DFT results

Compound, Space group, Case, Theory, Result
SiC, No. 186, "primary Si recoil, 4H polytype, PKA on one of the inequivalent sites with 4 C nearest neighbors, 192-atom supercell at 0 K, recoil along [0.83 -1 0.17 -0.06], 51° from the direction to a bonded neighbor, impact parameter 0.6 Å with the C atom 3.6 Å ahead", r2SCAN molecular dynamics, max. PKA displacement (E_PKA = 11.9 eV) 1.51 angstrom; max. PKA displacement (E_PKA = 14.3 eV) 1.69 angstrom; max. PKA displacement (E_PKA = 17.2 eV) 1.86 angstrom; max. PKA displacement (E_PKA = 20.6 eV) 2.01 angstrom; max. PKA displacement (E_PKA = 24.8 eV) 2.15 angstrom; max. PKA displacement (E_PKA = 29.7 eV) 2.29 angstrom
Si3N4, -, "primary N recoil, β-Si3N4 lattice, site off the triad axes, 3-fold coordinated by Si, cell size 182 atoms, temperature 0 K, [-0.28 -0.4 0.68 1] recoil aimed 27° off a bonded neighbour, N atom at a lateral offset of 0.5 Å and a forward distance of 2.8 Å", r2SCAN molecular dynamics, max. PKA displacement (E_PKA = 11.9 eV) 1.06 angstrom; max. PKA displacement (E_PKA = 17.2 eV) 1.61 angstrom; max. PKA displacement (E_PKA = 20.6 eV) 2.63 angstrom; max. PKA displacement (E_PKA = 24.8 eV) 3.53 angstrom; max. PKA displacement (E_PKA = 27.1 eV) 4.94 angstrom; max. PKA displacement (E_PKA = 29.7 eV) 6.33 angstrom